- L12 NbZn3, (001) top surface, current in that plane and perpendicular to [100], single crystal with fully diffuse surfaces: r²SCAN + a Boltzmann size-effect model (remark: not checked against measurements; its bulk resistivity comes from a calculation that missed its lab check) line resistivity at 295 K (5 nm CD, aspect ratio 1) 44.2 uOhm cm, line resistivity at 295 K (10 nm CD, aspect ratio 1) 27.7 uOhm cm, line resistivity at 295 K (20 nm CD, aspect ratio 1) 19.2 uOhm cm
- the gas-phase dissociation Si2HCl5 → SiCl3SiHCl + Cl, parent molecule: pentachlorodisilane: PBE0-D3(BJ)//ωB97X-D3(BJ) (remark: not checked against measurements) bond dissociation energy at 0 K 4.49 eV